HISS predicts that interstitial H near the interface of SiO2 on GaN(1-100) (5.3 Å into the GaN from interface 1, bonded to 1 N at charge +1, bonded to 3 Ga at charge -1) (remark: one site in one model; its depth differs with its charge; the same calculation in HSE06 missed its lab check) has a Hubbard U of the defect level, U_eff, with q = 0 as the middle charge state of -1.85 eV.